First-principles data

* (30-31)-oriented CaCu5-type Cu5La surface (space group P6/mmm): r2SCAN meta-GGA surface energy 1.32 J m⁻²